DFT results

Crystal & System & Method & Remark & 0 K thermochemical limit for the reaction [eV] \\
\hline
the gas-phase dissociative electron attachment e⁻ + SnH2I2 → SnHI2⁻ + H & - & r2SCAN-D4//ωB97X-D3(BJ) & not checked against measurements & -0.49 \\
the gas-phase ion-pair formation e⁻ + CrBr4 → CrBr3⁺ + Br⁻ + e⁻ & - & PBE0-D3(BJ)//ωB97X-D3(BJ) & not checked against measurements; the double hybrid and the other functionals disagree; a ground state's spin is unsure & 8.34 \\
gas-phase ion-pair formation e⁻ + LaCl2(NEtMe) → LaCl2⁻ + NEtMe⁺ (rearranged) + e⁻ & - & B2GP-PLYP-D3(BJ)//ωB97X-D3(BJ) & not checked against measurements & 7.70 \\
gas-phase dissociative ionization e⁻ + Si(SiMe3)Cl3 → SiCl3 + SiMe3⁺ + 2 e⁻ & - & PBE0-D3(BJ)//ωB97X-D3(BJ) & not checked against measurements & 9.71 \\
the gas-phase dissociative electron attachment e⁻ + GaClBr2 → GaClBr + Br⁻ & - & PBE0-D3(BJ)//ωB97X-D3(BJ) & not checked against measurements & 0.22 \\
gas-phase DI channel e⁻ + CoCl2(OH2) → 2e⁻ + CoCl(OH2)⁺ + Cl & - & B2GP-PLYP-D3(BJ)//ωB97X-D3(BJ) & not checked against measurements & 11.24 \\
gas-phase dissociative ionization e⁻ + MoOCl(OMe) → MoOCl⁺ + OCH3 + 2 e⁻ & - & CCSD(T)//ωB97X-D3(BJ) & not checked against measurements; some of this molecule's thresholds have a large triples correction & 12.48 \\
gas-phase reaction e + RhBr(CO)3 → CO⁺ + RhBr(CO)2 + 2e & - & PBE0-D3(BJ)//ωB97X-D3(BJ) & not checked against measurements & 15.42 \\
gas-phase EI fragmentation pathway CF3SH + e⁻ → CF2SH + F⁺ + 2e⁻ & parent molecule: trifluoromethanethiol & B2GP-PLYP-D3(BJ)//ωB97X-D3(BJ) & not checked against measurements & 22.43 \\
gas-phase reaction e + GaBr3(C2H4) → C2H4⁺ + GaBr3 + 2e & - & CCSD(T)//ωB97X-D3(BJ) & not checked against measurements & 10.84 \\
gas-phase dissociative electron attachment e⁻ + Ru(allyl)Br(CO)3 → Ru(allyl)(CO)3⁻ + Br & - & r2SCAN-D4//ωB97X-D3(BJ) & not checked against measurements & 0.82 \\
N⁺ + B⁻ ion-pair channel in gas-phase electron–BN collisions & parent molecule: boron mononitride & r2SCAN-D4//ωB97X-D3(BJ) & not checked against measurements & 19.02 \\
the gas-phase dissociative electron attachment e⁻ + GeH(OMe)3 → Ge(OMe)3 + H⁻ & - & PBE0-D3(BJ)//ωB97X-D3(BJ) & not checked against measurements & 2.73 \\
gas-phase ion-pair formation e⁻ + Au(CNMe) → Au⁺ + CNMe⁻ (as loosely held pieces) + e⁻ & CNMe: methyl isocyanide & ωB97M-V//ωB97X-D3(BJ) & not checked against measurements & 9.98 \\
dissociative attachment process e + GaOF → O⁻ + GaF in the gas phase & - & r2SCAN-D4//ωB97X-D3(BJ) & not checked against measurements & 1.51 \\
the gas-phase dissociative electron attachment e⁻ + MoCl3(NH2) → MoCl3⁻ + NH2 & - & CCSD(T)//ωB97X-D3(BJ) & not checked against measurements & 0.59 \\
the gas-phase dissociative electron attachment e⁻ + BH2F → BH2⁻ + F & - & CCSD(T)//ωB97X-D3(BJ) & not checked against measurements; a ground state's spin is unsure & 7.01 \\
the gas-phase ion-pair formation e⁻ + MoF2(NH2) → MoF2⁺ + NH2⁻ + e⁻ & - & r2SCAN-D4//ωB97X-D3(BJ) & not checked against measurements & 12.02 \\
gas-phase dissociative electron attachment e⁻ + Et2S2 → CH3CH2SS + C2H5⁻ & parent molecule: diethyl disulfide & PBE0-D3(BJ)//ωB97X-D3(BJ) & not checked against measurements & 2.75 \\
the gas-phase dissociative ionization e⁻ + WOF4(OMe2) → WOF4⁺ + Me2O + 2 e⁻ & - & r2SCAN-D4//ωB97X-D3(BJ) & not checked against measurements & 13.42 \\
gas-phase dissociative electron attachment e⁻ + TiEtCl2 → TiEtCl⁻ (rearranged) + Cl & - & B2GP-PLYP-D3(BJ)//ωB97X-D3(BJ) & not checked against measurements; a ground state's spin is unsure & 4.25 \\
gas-phase EI fragmentation pathway WOCl4 + e⁻ → WCl4 + O⁺ + 2e⁻ & - & PBE0-D3(BJ)//ωB97X-D3(BJ) & not checked against measurements & 19.76 \\
the gas-phase dissociative electron attachment e⁻ + Si(SiH3)F3 → Si(SiH3)F2⁻ + F & - & CCSD(T)//ωB97X-D3(BJ) & not checked against measurements & 4.95 \\
gas-phase EI fragmentation pathway CH2ClBr + e⁻ → CHClBr + H⁺ + 2e⁻ & - & B2GP-PLYP-D3(BJ)//ωB97X-D3(BJ) & this method's mean absolute error is over its lab check's limit & 17.59 \\
F atom elimination from SeOF3 upon gas-phase electron capture to leave the SeOF2⁻ anion & - & CCSD(T)//ωB97X-D3(BJ) & not checked against measurements & -1.09 \\
gas-phase DI channel e⁻ + GeCl3(NSi2H6) → 2e⁻ + GeCl2(NSi2H6)⁺ + Cl & - & ωB97M-V//ωB97X-D3(BJ) & not checked against measurements & 11.44 \\
gas-phase electron-impact ion-pair formation GeH2Br + e⁻ → GeH2⁺ (weakly bound complex) + Br⁻ + e⁻ & - & ωB97M-V//ωB97X-D3(BJ) & not checked against measurements & 7.84 \\
O atom elimination from RuOF4 upon gas-phase electron capture to leave the RuF4⁻ anion & - & CCSD(T)//ωB97X-D3(BJ) & not checked against measurements; some of this molecule's thresholds have a large triples correction & -0.97 \\
the gas-phase dissociative electron attachment e⁻ + GaMe2Et → GaMeEt + CH3⁻ & - & r2SCAN-D4//ωB97X-D3(BJ) & not checked against measurements & 3.09 \\
the gas-phase dissociative ionization e⁻ + ZnMe(OH) → ZnMe + OH⁺ + 2 e⁻ & - & PBE0-D3(BJ)//ωB97X-D3(BJ) & not checked against measurements & 17.16 \\
the gas-phase dissociative electron attachment e⁻ + CF3CH2CH3 → CF3 + C2H5⁻ & parent molecule: 1,1,1-trifluoropropane & PBE0-D3(BJ)//ωB97X-D3(BJ) & not checked against measurements & 4.51 \\
gas-phase EI fragmentation pathway SiF(NH2)3 + e⁻ → [SiF(NH2)2]⁺ + NH2 + 2e⁻ & - & B2GP-PLYP-D3(BJ)//ωB97X-D3(BJ) & not checked against measurements & 11.13 \\